With BEEF-vdW, we obtain for HfTiCSb (P63mc) a formation energy of -0.7 eV per atom.